Computed values

crystal	symmetry	system	functional	remark	result
the reaction SiH3Cl* → SiH2Cl* + H* on Si-terminated Mo3Si(110) precovered with 3.7 N(CH3)2 per nm²	-	1.35 nm² cell	harmonic transition-state theory on r2SCAN+rVV10//rev-vdW-DF2	the same calculation in rev-vdW-DF2 missed its lab check on clean surfaces' barriers; the layer rearranges into a higher form than its reference, and a lower one may exist; the search may have missed a lower arrangement of the layer	log10 of the reverse rate constant in s⁻¹ at 300 °C, per site at unit coverages 12.9; base-10 logarithm of the reaction probability per incident gas molecule at 300 °C, if not blocked by the layer 0.0
diamond cubic Si	No. 227	Au_Si–Cr_i complex, M_tot = 3 μ_B at q = 0, M_tot = 4 μ_B at q = -1	HSE06 hybrid DFT	-	configuration-coordinate difference ΔQ between the q = 0 and q = -1 equilibrium geometries 1.86 amu^½ Å; largest atom displacement on changing charge state, 0/-1 0.09 Å
reaction CoO(EtCp)* → CoO* + (EtCp)* on Co(0001)	-	-	rev-vdW-DF2	this method puts whole depositions too far uphill	energy of reaction with all species adsorbed separately 0.55 eV
wurtzite GaN	P63mc	Cd on Ga's site next to In on Ga's site, charge 0, spin 1/2, about Cs symmetry, nucleus: Ga with 4 N at 1.89 to 1.95 Å, 3.91 Å from the atom with the most spin, mean of 2 alike	DD-PBE0 on HSE06 geometries	-	CQ(⁶⁹Ga) -8.82 MHz; spin-up minus spin-down electron count in the atom's Voronoi cell -0.002 electrons
bare Cu(100) slab	-	F atom (bonded to 2 Cu of the surface; one of 2 alike) of reacted XeF2 (split into Xe (on Cu) and 2 × F (on Cu)), surface coverage 0.99 nm⁻²	r2SCAN ΔSCF on r2SCAN+rVV10 geometries	not checked against measurements; other products may be lower	F 1s binding energy shift relative to F bonded to Xe in gas-phase XeF2 (work function of the adsorbate-free surface added) -3.91 eV; F 1s BE shift, initial-state part (adsorbate-free surface WF added, reference: F bonded to Xe in gas-phase XeF2) -1.14 eV; electronic relaxation part of the work-function-corrected fluorine 1s XPS shift vs. F attached to Xe in XeF2 vapour (Φ of the adsorbate-free surface added) -2.77 eV
gas-phase reaction Al(CH3)(NH2)Cl + NH3 → Al(NH2)2Cl + CH4	-	-	CCSD(T)//ωB97X-D3(BJ)	the same calculation in ωB97M-V missed its lab check on activation energies	singlet TS enthalpy relative to isolated reactants (T = 298 K) 38.5 kJ mol⁻¹
Rh	Fm-3m	cleavage through a sheet of interstitial H in the (111) plane, 8.0 H per nm² or 1 per 2 primitive cells of the plane, neutral cell, cut between atomic planes 2.19 Å apart	PBEsol on rescaled r2SCAN geometries	not checked against measurements	relaxed work of separation W_sep (both surfaces combined) 3.92 J m-2
c-In2O3	-	Zn_In–F_i complex, charge-state-specific ground-state geometry	r2SCAN meta-GGA	not checked against measurements	relaxation volume at charge -1, Fermi level at the top of the valence band 2.8 Å3; defect relaxation volume in charge state -1 at EF = E_CBM -2.6 Å3
gaseous NbCl5(OMe2)	-	name: pentachloro(dimethyl ether)niobium	ωB97M-V//ωB97X-D3(BJ)	-	energy change of the cation on relaxation from the neutral geometry -1.02 eV; energy change of the anion on relaxation from the neutral geometry -0.40 eV
ordered Hf0.5Zr0.5O2	No. 7	N_O–Sr_Hf complex, polar ortho. phase, Hf and Zr (001) planes stacked alternately, O site of coordination number 4, net charge -1, C1 defect symmetry	PBEsol at r2SCAN's lattice	-	length of the defect's N-O bond 1.508 Å
B diffusion in Mo (bulk)	-	-	RPBE	the same calculation in r2SCAN missed its lab check	energy penalty for substitutional occupancy by B relative to its most stable state there 0.39 eV; relative energy of interstitial B, referenced to the most stable B state there 0.00 eV
an O vacancy with added F near the interface of amorphous Al2O3 on amorphous SiO2	-	0.5 Å into the amorphous Al2O3 from interface 2	HISS	one site in one model; includes a wider rearrangement of the stack; not checked against measurements	F binding energy at fixed charge state q = +1 (free-atom reference, positive = bound) 7.52 eV